* monoclinic AlPO4 (P21): r2SCAN, of the electrons alone, at long wavelengths RI 1.447, birefringence Δn 0.003; vs measured: AlPO4 (berlinite): refractive index = 1.529 (at 589 nm, single tabulated index)
* orthorhombic Si2N3H (Cmc21): r2SCAN, of the electrons alone, at long wavelengths RI 1.904, birefringence Δn 0.048
* triclinic V2NiO6 (P-1): HSE06, on the structure from r2SCAN+U, of the electrons alone, at long wavelengths RI 2.242, birefringence Δn 0.175
* trigonal Mg2PbCl6 (P-31m): r2SCAN, of the electrons alone, at long wavelengths RI 1.814, birefringence Δn 0.016
* orthorhombic Ti2FeO5 (Cmcm): PBEsol+U, of the electrons alone, at long wavelengths RI 2.488, birefringence Δn 0.088
* Al2Si2O7 (C2/c): r2SCAN, of the electrons alone, at long wavelengths RI 1.648, birefringence Δn 0.013; vs measured: Al2Si2O7 (high-pressure phase): refractive index = 1.757 (at 589 nm, mean index, synthesised above about 100 kbar, possible OH content)
* monoclinic Nb3AlO9 (C2/c): r2SCAN, of the electrons alone, at long wavelengths RI 1.869, birefringence Δn 0.084